Computed values

Crystal & Symmetry & System & Method & Remark & Result \\
\hline
Cs5SeCl3 & P-62m & - & HSE06@PBE & - & calculated VBM–CBM gap 1.86 eV \\
ordered Nb$_4$NiSn$_{0.5}$Si$_{0.5}$ & P422 & - & DFT-PBEsol & - & length of lattice vector a 6.250 Å; c 5.050 Å; density ρ 8.479 g cm⁻³; average distance from each atom to its closest neighbor 2.550 Å \\
ordered In$_{0.25}$Al$_{0.75}$N & P3m1 & - & DFT-HSE06 & - & calculated VBM–CBM gap 2.47 eV \\
C2 Cr1 Nb1 & R$\bar{3}$m & - & SevenNet-0 (machine-learned potential) & - & mean atomic volume 10.0 Å³/atom \\
Mg1 O3 Zn2 & Cm & +2% [010] uniaxial strain & LAK & doubtful: it includes the strain energy of another functional's geometry & strain energy 2.694 meV per atom \\
ordered ZnSe$_{0.5}$Te$_{0.5}$ & P3m1 & - & DFT-r2SCAN & - & CBM effective mass 0.12 mₑ \\
TiCo2Be & Fm-3m & - & PET-OMat-S (machine-learned potential) & - & mean atomic volume 10.9 Å³/atom \\
Zr2GeSiO8 & I-4 & -2% biaxial strain in the (100) plane & PET-OMat-S+D3(BJ) (machine-learned potential) & - & strain energy 9.346 meV per atom; mean in-plane stress σ$_∥$ (positive = tensile) -7.524 GPa \\
Al2 B1 In3 N6 & P31m & uniaxial strain ∥ [0001]: +1%, transverse dimensions constant & DFT-PBE & doubtful & static ε$_r$ 14.3 \\
Na4Cr3Fe3O12 & F222 & - & PBE+U & - & length of lattice vector a 5.981 Å; b-axis length 9.063 Å; c 17.86 Å \\
ordered Sn$_{0.25}$Ge$_{0.75}$S$_{0.25}$Se$_{0.75}$ & Pm & - & GW (G0W0@PBE) & - & calculated VBM–CBM gap 0.93 eV \\
Al3 Cu1 Ni1 Pt1 & P4mm & - & DFT-r2SCAN & - & D(E) averaged from about 0.2 eV below to about 0.2 eV above E$_F$ 0.276 states/eV per atom \\